With an optimally tuned hybrid (PBE-based), we obtain for Cd3In2Se6 [R3, #146] a tuned SR EXX fraction of 34.5 % and a spread of the Wannier function used for tuning of 2.84 Å².
With an optimally tuned hybrid (PBE-based), we obtain for AgCd2GaSe4 [I-42m, #121] a tuned SR EXX fraction of 32.6 % and a spread of the Wannier function used for tuning of 2.74 Å².
Calculations on ilmenite-type CuVO3 [R-3, #148] with an optimally tuned hybrid (PBE-based) yield a tuned SR EXX fraction of 17.2 % and a spread of the Wannier function used for tuning of 3.32 Å².
With an optimally tuned hybrid (PBE-based), we obtain for Ba3In2O6 [I4/mmm] a tuned SR EXX fraction of 22.7 % and a spread of the Wannier function used for tuning of 1.44 Å².
With an optimally tuned hybrid (PBE-based), we obtain for Sc4Nb4(TeO4)(PO4)8(SO4)3 [P1, #1] a tuned SR EXX fraction of 35.5 % and a spread of the Wannier function used for tuning of 0.87 Å².
With an optimally tuned hybrid (PBE-based), we obtain for BiNbO4 [Pnna, #52] a tuned SR EXX fraction of 21.6 % and a spread of the Wannier function used for tuning of 1.17 Å².
Calculations on Cu2Ga2Se3S [C2, #5] with an optimally tuned hybrid (PBE-based) yield a tuned SR EXX fraction of 25.5 % and a spread of the Wannier function used for tuning of 4.13 Å².
With an optimally tuned hybrid (PBE-based), we obtain for chalcopyrite CuGaS2 a tuned SR EXX fraction of 25.0 % and a spread of the Wannier function used for tuning of 3.61 Å².